First-principles data

With GGA-PBE, we obtain for C2SiTi (P3m1) (-1% uniaxial strain along [0001]) a calculated band gap of 1.20 eV.